DD-RSH-CAM predicts that Ti2P2O9 [P21/c] (+1.6% uniaxial deformation along [010]) has a calculated band gap of 7.36 eV.

HSE06+D3(BJ) predicts that C14H10B2Cl4O4 [P-1] has a calculated band gap of 3.78 eV.